We ran DFT-r2SCAN on the 8 Ga atoms in amorphous In-Ga-Zn-O (In:Ga:Zn = 5:1:3) (pristine, quenched model 4) (remark: not checked against measurements; a learned potential made the glass) and found that its mean initial-state ΔE$_B$(Ga 1s) for the 6 sites with Ga–O coordination number 4 (zero at the mean of all Ga sites) is 0.02 eV.
We ran DFT-r2SCAN on the 24 Ga atoms in reduced-density amorphous InGaZnO$_4$ (ρ = 5.53 g cm⁻³) (pristine, quenched model 5) (remark: not checked against measurements; a learned potential made the glass) and found that its mean initial-state ΔE$_B$(Ga 1s) for the 21 sites with Ga–O coordination number 4 (zero at the mean of all Ga sites) is 0.00 eV and its mean initial-state ΔE$_B$(Ga 1s) for the 3 sites with Ga–O coordination number 5 (zero at the mean of all Ga sites) is -0.01 eV.